Simulation summary

silver tetrachlorogallate in I$\bar{4}$
functional: HSE06
formation energy: -1.07 eV/atom

ordered YHf$_{0.5}$Ti$_{1.5}$Ir$_{2}$ in C222
functional: r2SCAN
longest distance from Hf to its first shell of neighbours: 2.614 Å